Calculated properties

Crystal & Symmetry & Case & Functional & Remark & Result \\
\hline
cubic AgGaNiSc & F-43m & - & DFT-LDA & doubtful: it includes the strain energy of another functional's geometry & energy relative to the P63mc structure 51.21 meV/atom \\
orthorhombic AuLiS & Cmcm & - & PET-OMAD-S (machine-learned potential) & - & bulk modulus 28 GPa \\
rhombohedral Ca$_5$Ni$_2$S$_{12}$Sr$_3$ & R32 & under biaxial strain of -1.6% in the (11-20) plane & r²SCAN & - & lattice constant c 13.28 Å; density 3.371 g/cm³; mean distance to the nearest neighbour 2.537 Å; shortest distance from Ca to its first shell of neighbours 2.724 Å; longest distance from Ca to its first shell of neighbours 3.659 Å; strain normal to the (11-20) plane 1.373 % \\
monoclinic C$_{10}$H$_8$BrN$_3$O$_2$ & P2$_1$/m & - & rVV10 & doubtful & mean electron effective mass 7.43 m_e \\
C13H6F4O4Te & P212121 & - & vdW-DF3-opt1 & - & mean electron effective mass 3.51 m_e \\
andalusite (Al$_2$O$_5$Si) & - & - & mBEEF & - & median energy of the optical transitions 14.17 eV \\
rhombohedral Al$_4$AsIn$_3$Sb$_6$ & R3m & - & PET-OMAD-S (machine-learned potential) & - & lowest optical phonon at the zone centre (negative if imaginary) 23.95 cm⁻¹ \\
trigonal BaHg$_2$Sb$_2$Sr & P-3m1 & - & r²SCAN & - & density 7.464 g/cm³; mean distance to the nearest neighbour 3.201 Å; lattice constant a 5.200 Å; lattice constant c 8.261 Å; mean distance from the Hg site to its 3 nearest neighbours 3.038 Å \\
tetragonal Au$_2$PtTi$_3$ & P4/mmm & - & OFR2 & - & density of states within about 0.2 eV of the Fermi level 1.226 states/eV per atom; spin polarisation near the Fermi level 28.90 %; largest spin moment on one atom 0.825 μB \\
triclinic C$_{10}$H$_{16}$N$_2$O$_8$Pd & P1 & - & OFR2 & - & calculated smallest direct gap 2.583 eV \\
monoclinic BaO$_9$Si$_4$ & C2 & - & SCAN+rVV10 & - & calculated band gap 5.05 eV \\
tetragonal HgSeSnTe & P4/mmm & - & DFT-LDA & - & volume 26.3 Å³/atom \\
orthorhombic Hf$_3$O$_8$W & Immm & - & GGA-PBEsol & - & calculated band gap 0.00 eV \\
cubic FeAl (iron monoaluminide) & Pm-3m & - & rev-vdW-DF2 & - & net magnetic moment 0.31 μB/atom \\
tetragonal Mo$_2$NbTa$_3$ & I4/mmm & under biaxial strain of +0.5% in the (001) plane & SG4 & - & volume 16.9 Å³/atom \\
tetragonal Cu$_9$Pd$_2$Pt & P4/mmm & - & r²SCAN & - & lattice constant a 3.680 Å; lattice constant c 11.05 Å; density 10.88 g/cm³; mean distance to the nearest neighbour 2.601 Å; shortest distance from Pd to its first shell of neighbours 2.600 Å; longest distance from Pd to its first shell of neighbours 2.603 Å \\